DFT results

| formula | symmetry | method | remark | ΔEf [eV/atom] |
|---|---|---|---|---|
| trigonal Mo4Si2CN | No. 164 | r2SCAN+SOC | - | -0.11 |
| tetragonal SnNiAg | No. 131 | AM05 | doubtful: it includes the strain energy of another functional's geometry | -0.08 |
| MgCa2F6 | P-31m | PET-MAD-S 1.6+D3(BJ) (machine-learned potential) | - | -4.02 |
| tetragonal AlGa2ZnCa | No. 119 | BEEF-vdW | - | -0.34 |